First-principles data

[DFT-PBEsol] otherwise H-passivated (110) surface of Si, band of the wag of BH2 bonded to two Ge (one mode per cell) at the reacting site after the step B2H6(g) → BH3* + BH3(g) (at two bonded surface atoms (bare Ge and bare Ge)), lateral cell size 1.3 nm² (remark: not checked against measurements; the product may have lower forms): out-of-plane IR intensity per cell = 0.2 km/mol
[DFT-PBEsol] iron solute at the Σ5 (210)[001] coincidence-site-lattice symmetric tilt boundary in bcc molybdenum, Γ = 1/0.89 atoms/nm² (remark: the same calculation in r2SCAN missed its lab check): segregation energy at the most stable site, relative to a substitutional site in bulk Mo (negative = favorable segregation) = -1.22 eV
[r²SCAN+rVV10//rev-vdW-DF2] reaction HMe-amd* → Me-amd* + H* on Ni/Si-terminated NiSi(010) (axes b < a < c), HMe-amd: N,N'-dimethylacetamidine, Me-amd: N,N'-dimethylacetamidinate (remark: not checked against measurements): reaction energy for separately adsorbed reactants and products = -0.59 eV
[DFT (r2SCAN)] gallium substituting for hafnium near the interface of amorphous HfO2 on amorphous InGa3Zn2O8, 7-coordinated site (all O) in amorphous HfO2, 5.8 Å away from interface 2 (remark: one site in one model; one charge is only metastable; the glass itself may hold the carrier; includes a wider rearrangement of the stack; the same calculation in HSE06 missed its lab check): (0/-1) charge transition level above the a-InGa3Zn2O8 VBM = -0.39 eV